Calculated properties

NaInSe2 in I-42d by r²SCAN+D3(BJ)-ATM -> highest zone-centre vibration of the computed cell 223.2 cm⁻¹